{"compound": "Mg at the Σ5 (310)[001] symmetric tilt boundary in body-centred cubic Mo", "system": "substituting for Mo, 3.19 solute atoms per nm²", "method": "r2SCAN + Landauer transport", "remark": "this method missed its lab check on pure metals' clean boundaries; may not be converged", "specific resistance added to the clean boundary's [fΩ m²]": 0.353, "specific resistance [fΩ m²]": 1.02, "mean electron reflection probability [%]": 55.6, "Landauer conductance per area [×10¹⁵ S/m²]": 0.5448}
{"compound": "Sc at the (10-12)[1-210] symmetric tilt grain boundary in hcp Ru", "system": "substituting for Ru, 1.46 solute atoms per nm²", "method": "PBEsol + Landauer transport", "remark": "the same calculation in r2SCAN missed its lab check on pure metals' clean boundaries; may not be converged", "specific resistance added to the clean boundary's [fΩ m²]": 0.025, "specific resistance [fΩ m²]": 0.569, "mean electron reflection probability [%]": 49.7, "Landauer conductance per area [×10¹⁵ S/m²]": 0.8727}